## Si in Fd-3m, No. 227, V on Si's site at the 90° Shockley partial, Burgers vector 1/6⟨112⟩, line along ⟨110⟩, glide plane (111), core structure: glide set, with the single-period reconstruction, one defect per 15.4 Å of line
DFT (r2SCAN) results
remark: this method missed its lab check; the clean core has a lower form, which was corrected for
Eb to the dislocation (Eb > 0 attractive), EF at midgap, q_core = 0, q_bulk = -1: 1.15 eV
defect–dislocation interaction energy at defect charge q = 0, with attraction counted as positive: 1.44 eV
defect–dislocation interaction energy at defect charge q = -1, with attraction counted as positive: 1.10 eV

## GaAs in F-43m, No. 216, Sn on Ga's site at the Ga core of the 90° Shockley partial, Burgers vector 1/6⟨112⟩, line along ⟨110⟩, glide plane (111), core structure: glide set, with the double-period reconstruction, one defect per 16.0 Å of line
DFT (r2SCAN) results
remark: this method missed its lab check in Si; includes the potential of a charged line, which depends on the cell
defect–dislocation interaction energy, attraction counted as positive, Fermi energy 0.21 eV above the valence band edge: 0.79 eV
defect–dislocation interaction energy, attraction counted as positive, Fermi energy 0.82 eV above the valence band edge: 0.79 eV

## SiC in P63mc, Cr on Si's site at the C core of the basal 90° Shockley partial, 4H polytype, Burgers vector 1/3⟨1-100⟩, line along ⟨11-20⟩, glide plane (0001), core structure: glide set, with the single-period reconstruction, one defect per 12.3 Å of line
HSE06 on r2SCAN geometries results
remark: the same calculation in r2SCAN missed its lab check in Si
defect–dislocation interaction energy, attraction counted as positive, Fermi energy 0.51 eV above the valence band edge: 1.00 eV
defect–dislocation interaction energy, attraction counted as positive, Fermi energy 2.61 eV above the valence band edge: 1.08 eV

## ZnSe in F-43m, Se vacancy at the Zn core of the 30° Shockley partial, Burgers vector 1/6⟨112⟩, line along ⟨110⟩, glide plane (111), core structure: glide set, unreconstructed, one defect per 16.0 Å of line
HSE06 on r2SCAN geometries results
remark: the same calculation in r2SCAN missed its lab check in Si
defect–dislocation interaction energy, attraction counted as positive, Fermi energy 0.62 eV above the valence band edge: -0.48 eV
defect–dislocation interaction energy, attraction counted as positive, Fermi energy 2 eV above the valence band edge: 1.59 eV

## Ta in Im-3m, No. 229, Cu on Ta's site at the 1/2⟨111⟩ 71° mixed dislocation, dislocation with b = 1/2⟨111⟩ lying along ⟨111⟩ in the (110) slip plane, defect–image distance 8.5 Å along the line
RPBE on PBEsol geometries results
remark: the same calculation in r2SCAN missed its lab check
Eb to the dislocation, positive if attractive: 0.79 eV

## AlN in P63mc, O on N's site at the threading edge (a-type) dislocation, Burgers vector 1/3⟨11-20⟩, line along [0001], glide plane (1-100), core structure: 4 ring, one defect per 10.0 Å of line
DFT (r2SCAN) results
remark: this method missed its lab check in Si; the clean core has a lower form, which was corrected for
defect–dislocation interaction energy, attraction counted as positive, Fermi energy 0.56 eV above the valence band edge: 1.35 eV
defect–dislocation interaction energy, attraction counted as positive, Fermi energy 3.09 eV above the valence band edge: 1.89 eV

## W in Im-3m, Hf on W's site at the 1/2⟨111⟩ 71° mixed dislocation, Burgers vector 1/2⟨111⟩, line along ⟨111⟩, glide plane (110), one defect per 8.2 Å of line
r2SCAN on PBEsol geometries results
remark: this method missed its lab check
Eb to the dislocation, positive if attractive: 0.77 eV

## InP in F-43m, No. 216, Ge on P's site at the P core of the 90° Shockley partial, Burgers vector 1/6⟨112⟩, line along ⟨110⟩, glide plane (111), core structure: glide set, with the double-period reconstruction, one defect per 16.7 Å of line
dielectric-dependent r2SCAN hybrid on r2SCAN geometries results
remark: the same calculation in r2SCAN missed its lab check in Si; includes the potential of a charged line, which depends on the cell
defect–dislocation interaction energy at defect charge q = -1, with attraction counted as positive: 1.04 eV